[r2SCAN meta-GGA] S at the Σ5 (001) twist grain boundary in fcc Ir, one solute per 0.74 nm² of boundary area (remark: not checked against measurements): E_seg^FS (substitutional site in bulk Ir → most stable site on either fracture surface, negative = bound) = -5.54 eV